CuAl₃P₂Se₂ (P-4m2, No. 115) | HSE | calculated band gap 1.89 eV
PbZrO₄ (P2/c, No. 13) | G0W0 with spin-orbit coupling | calculated band gap 3.39 eV